Crystal; Symmetry; Theory; Result
SmAl2C2; Pnma; DFT-r2SCAN; "shear modulus 85 GPa; Young's modulus 214 GPa"
La3CI6; P-1; DFT-HSE06; theoretical least direct gap 1.11 eV
BaAgP3; R-3m, rhombohedral; DFT (LDA); "density 4.65 g/cm³; energy above competing phases 185 meV/atom; states at Fermi level 0.05 per eV per atom"
Pd3USe4; Pm-3n; DFT-r2SCAN; "largest atomic moment 2.52 μB; magnetisation 0.17 T; size of the spin polarisation at Fermi level 23 %; lead of parallel spins over the best other order 13 meV per magnetic atom"